| formula | symmetry | case | functional | remark | result |
|---|---|---|---|---|---|
| SiO2 | P6_322 | Fe_{Si} defect, 1 out of 12 | PBEsol | - | net spin moment of the cell 3.998 μB; largest spin moment on one atom 3.132 μB |
| MgZnSi2P4 | I-4 | Au_{Mg} defect, 1 out of 5 | PBEsol+U | doubtful | net spin moment of the cell 0.001 μB; largest spin moment on one atom 0.000 μB |
| W2V2S5Se3 | P3m1 | P_{S} defect (site 1 of 5), x_P = 6.67% | HSE06+D3(BJ) | - | net spin moment of the cell 2.991 μB; largest spin moment on one atom 1.149 μB |
| NaRaIrH6 | F-43m | O_{i}⁰ defect, 36-atom supercell | PBEsol+D3(BJ)-ATM | - | net spin moment of the cell 2 μB; largest spin moment on one atom 1.198 μB |
| Zr2TiGeO8 | Cmm2 | P_{O} defect (site 1 of 4), 1 out of 16 | WC | - | net spin moment of the cell 1 μB; largest spin moment on one atom 0.630 μB |
| PdSe | P4_2/m | Fe_{Pd} defect (site 2 of 3), 1 out of 16 | HISS | - | net spin moment of the cell 2 μB; largest spin moment on one atom 2.083 μB |
| NaLuRuH6 | F-43m | Va_{Lu}⁰ defect, 36-atom supercell | BLYP | - | net spin moment of the cell 2.998 μB; largest spin moment on one atom 0.632 μB |
| Ca2NiN2 | I4/mmm | In_{Ni} defect, 1 out of 6 | LDA | doubtful | net spin moment of the cell 1.096 μB |